DFT results

compound, space group, system, theory, result
Ba2LiO2F, R-3m, -, r2SCAN+rVV10, conduction-band effective mass 0.57 m₀
Ba3Ti2O7, Imm2, -3% biaxial strain in the (010) plane, PET-MAD-S 1.6+D3(BJ) (machine-learned potential), elastic strain energy 19.62 meV atom⁻¹; average in-plane stress (tensile positive) -8.492 GPa
LiAlC, P63/mmc, -, PBEsol, calculated band gap Eg 1.94 eV
Ca4N4ClF, C2, -, r2SCAN, ΔEf -1.57 eV/atom
Ba2IrPtO6 (barium iridium platinum oxide), P-3m1, -, r2SCAN, ΔEf -1.72 eV/atom
TaNbPd4, Cmmm, -2% biaxial strain in the (001) plane, MACE-MPA-0 (machine-learned potential), cell volume per atom 15.8 A^3/atom
C12H12S4, P21/c, at 6 GPa, LDA, conduction-band effective mass 3.24 m₀
Hf3ZrO8 (hafnium zirconium oxide), P-4m2, "(001) biaxial strain, ε∥ = -3%, ε⊥ = 0", r2SCAN, average distance from each atom to its closest neighbor 2.032 Å; shortest Zr–neighbor distance in the first coordination shell 2.042 Å; maximum distance from Zr to its first-shell neighbors 2.042 Å